First-principles data

Task: estimate the PBEsol result for rhombohedral LiBiTe2 (R-3m, No. 166).
Answer: Debye temperature from elastic wave velocities 187.5 K

Q: What does PBEsol give for orthorhombic Ag2HfSe3 (Imm2, No. 44)?
A: The Debye temperature from elastic wave velocities is 126.9 K.

Q: What does PBEsol give for monoclinic HfSiO4 (hafnium(IV) silicate) (P21/m, No. 11)?
A: The Debye temperature from elastic wave velocities is 483.2 K.

Task: estimate the PBEsol result for Cu2PbSeTe2 (Cmc21).
Answer: Debye temperature from elastic wave velocities 128.0 K

Task: estimate the PBEsol result for ReRh2 (Cmcm).
Answer: Debye temperature from elastic wave velocities 462.0 K

Q: What does PBEsol give for ScNiCuZn (F-43m)?
A: The Debye temperature from elastic wave velocities is 334.3 K.

Task: estimate the PBEsol result for monoclinic In2GaP2Bi (Cm, No. 8).
Answer: Debye temperature from elastic wave velocities 231.1 K

Task: estimate the PBEsol result for In4NP2As (Pm).
Answer: Debye temperature from elastic wave velocities 276.6 K